the gas-phase dissociative electron attachment e⁻ + GaMe3(NCMe) → GaMe3⁻ + MeCN (NCMe: acetonitrile) was studied in ωB97M-V//ωB97X-D3(BJ) (remark: not checked against measurements), where its thermochemical threshold energy at 0 K equals 0.63 eV. Within PBE0-D3(BJ)//ωB97X-D3(BJ), the gas-phase dissociative electron attachment e⁻ + Al(CH2tBu)Cl2 → Al(CH2tBu)Cl + Cl⁻ (remark: not checked against measurements) is found to have a thermochemical threshold energy at 0 K of 1.43 eV. Within ωB97M-V//ωB97X-D3(BJ), the gas-phase dissociative electron attachment e⁻ + TiCl2(NEtMe) → TiCl2 + NEtMe⁻ (remark: not checked against measurements) is found to have a thermochemical threshold energy at 0 K of 2.74 eV. the gas-phase dissociative ionization e⁻ + HNO3 → NO2⁺ + OH + 2 e⁻ (parent molecule: nitric acid) was studied in ωB97M-V//ωB97X-D3(BJ), where its thermochemical threshold energy at 0 K equals 11.76 eV. Within PBE0-D3(BJ)//ωB97X-D3(BJ), the gas-phase dissociative electron attachment e⁻ + TaCl4(NH2) → TaCl4 + NH2⁻ (remark: not checked against measurements) is found to have a thermochemical threshold energy at 0 K of 3.04 eV. electron-impact cracking of BF(NH₂)₂ gas to B(NH₂)₂⁺ + F + 2e⁻ was studied in B2GP-PLYP-D3(BJ)//ωB97X-D3(BJ) (remark: not checked against measurements), where its thermochemical threshold energy at 0 K equals 12.94 eV. Within r2SCAN-D4//ωB97X-D3(BJ), the reaction WF₄(OH)(g) + e⁻ → WF₄⁺(g) + OH(g) + 2e⁻ (remark: not checked against measurements) is found to have a thermochemical threshold energy at 0 K of 12.82 eV. the gas-phase dissociative ionization e⁻ + Se(vinyl)2 → Se(vinyl) + C2H3⁺ + 2 e⁻ was studied in CCSD(T)//ωB97X-D3(BJ) (remark: not checked against measurements), where its thermochemical threshold energy at 0 K equals 11.65 eV.